Simulation summary

Q: What does r2SCAN+rVV10 give for Tl₂Cs₃Br₅Cl₂ in I4/mmm?
A: The Fermi-level DOS projected onto Tl 6s orbitals (per eV per Tl atom) is 0.39, the Fermi-level DOS projected onto Tl 6p orbitals (per eV per Tl atom) is 0.055, the Fermi-level DOS projected onto Br 4p orbitals (per eV per Br atom) is 0.17 and the Fermi-level DOS projected onto Cl 3p orbitals (per eV per Cl atom) is 0.10.

Q: What does DFT-r2SCAN give for LaRh₂GeBi in P4/nmm?
A: The Fermi-level DOS projected onto Bi 6p orbitals (per eV per Bi atom) is 0.36.

Q: What does DFT-r2SCAN give for ZnTa₄B in P4/mcc?
A: The Fermi-level DOS projected onto Ta 5d orbitals (per eV per Ta atom) is 0.61, the Fermi-level DOS projected onto Zn 3d orbitals (per eV per Zn atom) is 0.031 and the Fermi-level DOS projected onto B 2p orbitals (per eV per B atom) is 0.086.

Task: estimate the DFT-r2SCAN result for Y2Mg3Cu9 in C222.
Answer: Fermi-level DOS projected onto Y 4d orbitals (per eV per Y atom) 1.08 and Fermi-level DOS projected onto Cu 3d orbitals (per eV per Cu atom) 0.083

Task: estimate the DFT-r2SCAN result for InZr₄GeN₂ in P6̄m2.
Answer: Fermi-level DOS projected onto Zr 4d orbitals (per eV per Zr atom) 0.61, Fermi-level DOS projected onto In 5s orbitals (per eV per In atom) 0.021, Fermi-level DOS projected onto In 5p orbitals (per eV per In atom) 0.19, Fermi-level DOS projected onto Ge 4s orbitals (per eV per Ge atom) 0.018, Fermi-level DOS projected onto Ge 4p orbitals (per eV per Ge atom) 0.29 and Fermi-level DOS projected onto N 2p orbitals (per eV per N atom) 0.066

Task: estimate the DFT-r2SCAN result for hexagonal InNi₂ in P6₃/mmc.
Answer: Fermi-level DOS projected onto Ni 3d orbitals (per eV per Ni atom) 0.54, Fermi-level DOS projected onto In 5s orbitals (per eV per In atom) 0.045 and Fermi-level DOS projected onto In 5p orbitals (per eV per In atom) 0.23

Task: estimate the DFT-r2SCAN result for Sn₃Au₂Sc₃ in P6̄2m.
Answer: Fermi-level DOS projected onto Sc 3d orbitals (per eV per Sc atom) 0.91, Fermi-level DOS projected onto Au 5d orbitals (per eV per Au atom) 0.10, Fermi-level DOS projected onto Sn 5s orbitals (per eV per Sn atom) 0.035 and Fermi-level DOS projected onto Sn 5p orbitals (per eV per Sn atom) 0.28

Task: estimate the r2SCAN+rVV10 result for AlAg₂GeSe₄ in I4̄.
Answer: Fermi-level DOS projected onto Ag 4d orbitals (per eV per Ag atom) 0.068, Fermi-level DOS projected onto Al 3p orbitals (per eV per Al atom) 0.10, Fermi-level DOS projected onto Ge 4s orbitals (per eV per Ge atom) 0.64, Fermi-level DOS projected onto Ge 4p orbitals (per eV per Ge atom) 0.017 and Fermi-level DOS projected onto Se 4p orbitals (per eV per Se atom) 0.43

Q: What does DFT-r2SCAN give for In₄Pt₂Pd₃ in C2/m?
A: The Fermi-level DOS projected onto Pd 4d orbitals (per eV per Pd atom) is 0.20, the Fermi-level DOS projected onto Pt 5d orbitals (per eV per Pt atom) is 0.20, the Fermi-level DOS projected onto In 5s orbitals (per eV per In atom) is 0.054 and the Fermi-level DOS projected onto In 5p orbitals (per eV per In atom) is 0.25.

Task: estimate the DFT-r2SCAN result for BiSn₂Au₆ in C2/c.
Answer: Fermi-level DOS projected onto Au 5d orbitals (per eV per Au atom) 0.086, Fermi-level DOS projected onto Sn 5s orbitals (per eV per Sn atom) 0.083, Fermi-level DOS projected onto Sn 5p orbitals (per eV per Sn atom) 0.48, Fermi-level DOS projected onto Bi 6s orbitals (per eV per Bi atom) 0.027 and Fermi-level DOS projected onto Bi 6p orbitals (per eV per Bi atom) 0.55

Task: estimate the DFT-r2SCAN result for BaZnGa in C2/m.
Answer: Fermi-level DOS projected onto Ba 5d orbitals (per eV per Ba atom) 0.75, Fermi-level DOS projected onto Zn 3d orbitals (per eV per Zn atom) 0.011, Fermi-level DOS projected onto Ga 4s orbitals (per eV per Ga atom) 0.036 and Fermi-level DOS projected onto Ga 4p orbitals (per eV per Ga atom) 0.51

Task: estimate the DFT-r2SCAN result for Ca₃Ba₂Si₄ in C2/m.
Answer: Fermi-level DOS projected onto Ba 5d orbitals (per eV per Ba atom) 0.30, Fermi-level DOS projected onto Ca 3d orbitals (per eV per Ca atom) 0.25 and Fermi-level DOS projected onto Si 3p orbitals (per eV per Si atom) 0.28